hexagonal CaIrP (P-6m2) | OFR2 | average DOS within approximately ±0.2 eV of the Fermi level: 0.653 states/eV per atom | average electron speed at the Fermi level: 5.131 10⁵ m/s
tetragonal Cs2Na2SeTe (P4mm) | WC | calculated minimum vertical band gap: 2.103 eV